Calculated properties

compound  symmetry  theory  remark  enthalpy of mixing ΔH_mix from the Fm-3m end members CdSe and HgSe [meV per atom]
ordered Cd0.25Hg0.75Se  No. 221  r²SCAN  doubtful: the cell and its end members may not have kept one structure  4.761